Compound	Symmetry	System	Method	net spin moment [μB/atom]
Pb2FeNbO6	P4/mmm	in the Ba2FeNbO6 lattice	DFT (PBEsol)	0.42